Within r2SCAN, a Si–O defect pair (Si_{Y}–O_{i}) in cubic Y2O3 (Ia-3) (charge -1, C1 symmetry, local vibrational mode: the 2nd highest of 5 found about its light atoms) is found to have a share of the mode's kinetic energy (on the defect's Si) of 0.43, a share of the mode's kinetic energy (on an O 1.65 Å from the defect's Si, the higher in share of 2 such) of 0.24, a share of the mode's kinetic energy (on an O 1.66 Å from the defect's Si) of 0.23, a share of the mode's kinetic energy (on an O 1.65 Å from the defect's Si, the lower in share of 2 such) of 0.06 and an angle of the motion from a ⟨110⟩ direction (for the defect's Si) of 15 degrees. Mg on Si's site next to P on C's site in 4H-SiC (P63mc) (4H polytype, charge +1, nearly C3v symmetry, local vibrational mode: the 2nd highest of 3, mostly of atoms other than the defect's Mg, in a phonon gap) was studied in r2SCAN (remark: the ground state's spin is unsure), where its share of the mode's kinetic energy (on a C 2.48 Å from the defect's Mg) equals 0.46, its share of the mode's kinetic energy (on a C 2.04 Å from the defect's Mg) equals 0.14, its share of the mode's kinetic energy (on a nearby Si, the higher in share of 2 such) equals 0.06, its share of the mode's kinetic energy (on a C 2.08 Å from the defect's Mg) equals 0.04, its share of the mode's kinetic energy (on a C 2.10 Å from the defect's Mg) equals 0.03 and its share of the mode's kinetic energy (on a nearby Si, the lower in share of 2 such) equals 0.03. Within r2SCAN, a Mg–Si defect pair (Mg_{Zn}–Si_{Zn}) in ZnO (charge +2, Cs symmetry, local vibrational mode: the 6th highest of 9 found about its light atoms, mainly a stretch of O-Mg, in a phonon gap) (remark: further local modes may be missing) is found to have a share of the mode's kinetic energy (on the defect's Si) of 0.03 and an angle of the motion from the c axis (for the defect's Mg) of 55 degrees. A F–F defect pair (F_{i}–F_{i}) in GaN (charge -2, Cs symmetry, local vibrational mode: the 2nd highest of 3 found about its light atoms, shared by the defect's F and F, in a phonon gap) was studied in r2SCAN, where its share of the mode's kinetic energy (on the other of the defect's two F) equals 0.34, its share of the mode's kinetic energy (on one of the defect's two F) equals 0.33, its share of the mode's kinetic energy (on a nearby N, the higher in share of 2 such) equals 0.08, its share of the mode's kinetic energy (on a nearby N, the lower in share of 2 such) equals 0.08, its share of the mode's kinetic energy (on a Ga 1.91 Å from the defect's F) equals 0.03 and its angle of the motion from the c axis (for the other of the defect's two F) equals 29 degrees. Within r2SCAN, a N–Si defect pair (N_{O}–Si_{Hf}) in HfZrO4 (Pc) (polar orthorhombic phase, Hf and Zr in alternate (001) planes, charge -1, at a 4-fold site of O, C1 symmetry, local vibrational mode: the 3rd highest of 3) is found to have a share of the mode's kinetic energy (on an O 1.65 Å from the defect's Si) of 0.35, a share of the mode's kinetic energy (on an O 1.64 Å from the defect's Si) of 0.35, a share of the mode's kinetic energy (on the defect's N) of 0.14, a share of the mode's kinetic energy (on the defect's Si) of 0.08 and a share of the mode's kinetic energy (on an O 1.74 Å from the defect's Si) of 0.05. Within r2SCAN, a Be–P defect pair (Be_{In}–P_{In}) in InP (charge 0, Cs symmetry, local vibrational mode: the 12th highest of 13 found about its light atoms, in a phonon gap) (remark: further local modes may be missing) is found to have a share of the mode's kinetic energy (on a P 2.71 Å from the defect's P) of 0.36, a share of the mode's kinetic energy (on the defect's P) of 0.12, a share of the mode's kinetic energy (on a nearby In, the highest in share of 3 such) of 0.10, a share of the mode's kinetic energy (on a nearby In, the 2nd highest in share of 3 such) of 0.09, a share of the mode's kinetic energy (on a nearby In, the 3rd highest in share of 3 such) of 0.08 and a share of the mode's kinetic energy (on a P 2.28 Å from the defect's P, the higher in share of 2 such) of 0.06.